Computed values

## glassy InGaZnO<sub>4</sub>, O atom (neighbours Ga at 1.86 Å (which has 3 O), Zn at 1.93 Å (4 O), In at 2.07 Å (6 O); 3.41 Å from the defect) at an O vacancy holding one H (charge 0; as H on metal; the missing O was bonded to 1 In, 1 Ga and 1 Zn; nearest metals Ga at 1.9 Å, Zn at 1.9 Å, In at 2.5 Å, Ga at 2.6 Å and In at 2.9 Å)
r2SCAN meta-GGA results
remark: a learned potential made the glass; it may ionize in a larger cell; this form is never the stable one in HSE06
local s spin magnetization inside the PAW sphere: 0.003 electrons
p-orbital spin population in the atom's PAW sphere: 0.063 electrons